Simulation summary

* Ti at the grain boundary of a Σ3 (112)[1-10] symmetric tilt bicrystal of fcc Cu, on Cu sites, solute coverage 3.19 atoms/nm²: r²SCAN + Landauer transport (remark: this method missed its lab check on pure metals' clean boundaries; may not be converged) ΔγGB (specific resistance change from the clean GB) 0.377 fΩ m², area-specific resistance 0.482 fΩ m², mean electron reflectivity 35.2 %, ballistic Landauer conductance per unit area 0.7303 ×10¹⁵ S/m²
* S substituting for Sc at the Σ5 (310)[001] symmetric tilt grain boundary in L12 Al3Sc, boundary loaded with 0.95 solute atoms per nm²: r²SCAN + Landauer transport (remark: this method missed its lab check on pure metals' clean boundaries; may not be converged) ΔγGB (specific resistance change from the clean GB) 0.24 fΩ m², area-specific resistance 2.03 fΩ m², mean electron reflectivity 54.1 %, ballistic Landauer conductance per unit area 0.2660 ×10¹⁵ S/m²
* Ag substituting for Al at the Σ5 (310)[001] symmetric tilt grain boundary in CsCl-type RuAl, 3.55 solute atoms per nm²: LAK + Landauer transport (remark: the same calculation in r2SCAN missed its lab check on pure metals' clean boundaries; the functionals differ widely on the added resistance; may not be converged) ΔγGB (specific resistance change from the clean GB) 0.3 fΩ m², area-specific resistance 2.87 fΩ m², mean electron reflectivity 78.9 %, ballistic Landauer conductance per unit area 0.2748 ×10¹⁵ S/m²
* P at the Σ5 (210)[001] symmetric tilt grain boundary in fcc Rh, interstitial, 1.24 solute atoms per nm²: LAK + Landauer transport (remark: the same calculation in r2SCAN missed its lab check on pure metals' clean boundaries; may not be converged) ΔγGB (specific resistance change from the clean GB) 0.020 fΩ m², area-specific resistance 0.322 fΩ m², mean electron reflectivity 43.3 %, ballistic Landauer conductance per unit area 1.344 ×10¹⁵ S/m²
* Sn at the grain boundary of a Σ13 (510)[001] symmetric tilt bicrystal of bcc Mo, on Mo sites, solute coverage 1.32 atoms/nm²: r²SCAN + Landauer transport (remark: this method missed its lab check on pure metals' clean boundaries; may not be converged) ΔγGB (specific resistance change from the clean GB) 0.204 fΩ m², area-specific resistance 0.792 fΩ m², mean electron reflectivity 49.4 %, ballistic Landauer conductance per unit area 0.6240 ×10¹⁵ S/m²
* substitutional Ta on Ni sites at the Σ3 (112)[1-10] STGB in CsCl-structured NiAl, boundary loaded with 2.49 solute atoms per nm²: LAK + Landauer transport (remark: the same calculation in r2SCAN missed its lab check on pure metals' clean boundaries; may not be converged) ΔγGB (specific resistance change from the clean GB) 0.442 fΩ m², area-specific resistance 0.748 fΩ m², mean electron reflectivity 43.9 %, ballistic Landauer conductance per unit area 0.5865 ×10¹⁵ S/m²
* F at the symmetric Σ11 (113)[1-10] tilt GB in face-centered cubic Ir, on Ir sites, solute coverage 2.72 atoms/nm²: PBEsol + Landauer transport (remark: the same calculation in r2SCAN missed its lab check on pure metals' clean boundaries) ΔγGB (specific resistance change from the clean GB) 0.183 fΩ m², area-specific resistance 0.464 fΩ m², mean electron reflectivity 48.7 %, ballistic Landauer conductance per unit area 1.050 ×10¹⁵ S/m²
* Cu at the (11-21)[1-100] symmetric tilt grain boundary in hcp Ru, substituting for Ru, 4.77 solute atoms per nm²: PBEsol + Landauer transport (remark: the same calculation in r2SCAN missed its lab check on pure metals' clean boundaries; may not be converged) ΔγGB (specific resistance change from the clean GB) 0.179 fΩ m², area-specific resistance 0.576 fΩ m², mean electron reflectivity 47.4 %, ballistic Landauer conductance per unit area 0.8230 ×10¹⁵ S/m²
* (110)-twinned MnP-type NiSi with Si replaced by Sn at the twin boundary, boundary loaded with 1.47 solute atoms per nm²: r²SCAN + Landauer transport (remark: this method missed its lab check on pure metals' clean boundaries; may not be converged) ΔγGB (specific resistance change from the clean GB) 0.12 fΩ m², area-specific resistance 1.29 fΩ m², mean electron reflectivity 43.8 %, ballistic Landauer conductance per unit area 0.3400 ×10¹⁵ S/m²
* O_i in bcc W at the asymmetric Σ75 GB (3 -4 0)/(2 -11 10), 52.2°, site ranked 61 of 117 by stability with a machine-learned interatomic potential (1 = most stable), 0.66 solute atoms/nm²: LAK + Landauer transport (remark: the same calculation in r2SCAN missed its lab check on pure metals' clean boundaries) ΔγGB (specific resistance change from the clean GB) -0.052 fΩ m², area-specific resistance 1.95 fΩ m², mean reflection coefficient for electrons arriving from the (3 -4 0) grain 58.2 %, mean reflection coefficient for electrons arriving from the (2 -11 10) grain 57.9 %, ballistic Landauer conductance per unit area 0.2972 ×10¹⁵ S/m²